Within CHGNet 0.3.0 (machine-learned potential), CoNi5 (P-62m) is found to have a mean atomic volume of 10.8 Å³/atom.